First-principles data

## HfZrSe2Te2 (space group P-3m1, no. 164), -1.5% isotropic strain within the (0001) plane
rSCAN results
density of states N(E) averaged over approximately EF ± 0.2 eV: 0.221 states/eV per atom

## MoReSe4, 2D form, in-plane uniaxial ε = +1.6%, ⊥ shortest lattice translation, other dimensions kept constant
DFT (PBEsol) results
density of states N(E) averaged over approximately EF ± 0.2 eV: 0.490 states/eV per atom

## hexagonal ZrRuP
rev-vdW-DF2 results
density of states N(E) averaged over approximately EF ± 0.2 eV: 0.637 states/eV per atom

## Ge4SiC3 (space group P3m1)
DFT (PBE) results
remark: doubtful
density of states N(E) averaged over approximately EF ± 0.2 eV: 0.235 states/eV per atom